At the HSE06-D3(BJ)//r2SCAN+rVV10 with a ωB97M-V cluster correction level, the etch step (*O)3SiF + HF(g) → (*O)2SiF2 + *OH (HF breaking the Si-O back bond; biaxially strained by -4%) on SiO2(101) surface in the α-cristobalite phase with a silanol number of 4.9 OH/nm² (single silanols) (1.50 nm² cell) (remark: not checked against measurements) shows an E_ads = E(surface + reactant) − E(surface) − E(reactant) of -0.65 eV and a reaction energy from separated reactants to product of 0.25 eV.
According to RPBE//r2SCAN+rVV10, the reaction Si-H* + InMe2(dmp) → Si-InMe(dmp)* + CH4 (ligand exchange on a hydrogen-ended surface; dmp = 3-dimethylaminopropyl) on H-saturated Si(100)-2×1 (two H per dimer, one on each Si) (1.18 nm² cell) (remark: not checked against measurements) has an E(pre-reaction complex) − E(surface) − E(gas-phase reactant) of 0.41 eV, a reaction energy from separated reactants to separated products of -0.78 eV, a final-state energy with the by-product desorbed, referenced to the isolated reactants (best site found) of -0.77 eV and an E(adsorbed products before desorption) − E(separated reactants) of -0.14 eV.